Simulation summary

We ran hybrid DFT (HSE06) on Hf5Co2Sb [Fmmm] and found that its density of states N(E) averaged over approximately EF ± 0.4 eV is 0.671 states/eV per atom.

When Ga substituting for Ta in 2H-TaSe2 [P63/mmc] (1 in 8) is calculated with r²SCAN+D3(BJ), the substitution energy E_sub is 3.05 eV.

When indium incorporated on the aluminum sublattice (next to 7 Al and 5 W) in W2MoAl8 [C2/m, #12] (1 in 24) is calculated with r²SCAN+SOC (remark: doubtful: the average over energy may be far from the value at the Fermi level itself, and can even change the other way), the density of states N(E) averaged over approximately EF ± 0.4 eV is 0.189 states/eV per atom.

When Ti substituting for Zr (11-fold site) in Hf2Zr7 [P-62m] (1 in 21) is calculated with hybrid DFT (HSE06) (remark: doubtful: it includes the strain energy of another functional's geometry), the substitution energy E_sub is 0.11 eV.

We ran MACE-MPA-0 (machine-learned potential) on copper incorporated on the iron sublattice in FeCo3Ga2 [P4/mmm, #123] (1 in 4) and found that its substitution energy E_sub is 0.71 eV.

When Mo substituting for Hf (next to 6 N) in HfNbCN [P3m1] (25% Mo) is calculated with SOGGA, the density of states N(E) averaged over approximately EF ± 0.4 eV is 0.391 states/eV per atom.

When a neutral titanium antisite on the tantalum site in Ti2TaRuAl4 [Pmm2, #25] (32-atom cell, from the pure elements) is calculated with DFT (r2SCAN), the energy of formation is -0.47 eV.

When a neutral vacant yttrium site (next to 3 As and 3 Te) in Y8As3Te4Se [R-3m, #166] (32-atom cell) is calculated with hybrid DFT (HSE06), the density of states N(E) averaged over approximately EF ± 0.4 eV is 0.293 states/eV per atom.

When Ba5SrZn6Ga2 [P1, #1] (far pair) is calculated with r²SCAN+SOC, the density of states N(E) averaged over approximately EF ± 0.4 eV is 0.770 states/eV per atom.

When indium incorporated on the palladium sublattice in CaPdRuGe2 [I-4m2, #119] (1 in 5) is calculated with r²SCAN+rVV10+SOC, the substitution energy E_sub is 2.31 eV.

We ran DFT (LDA) on In substituting for Pb in alpha-PbO2 [Pbcn] (1 in 8) and found that its net spin magnetisation per cell is 1.019 μB and its highest spin magnetic moment among all atomic sites is 0.098 μB.

We ran DFT (r2SCAN) on a (100)-oriented Mg3Ge2 surface [P4_32_12, #96] (8.0 Å film) and found that its density of states N(E) averaged over approximately EF ± 0.2 eV is 0.142 states/eV per atom.